{"formula": "Ta2CAs", "sg": "P63/mmc, no. 194", "xc": "GGA-PBEsol", "magnetic moment [μB per atom]": 0.00}
{"formula": "potassium silver antimonide KAgSb", "sg": "P4/nmm, no. 129", "xc": "r2SCAN meta-GGA", "volume [Å³ per atom]": 30.3}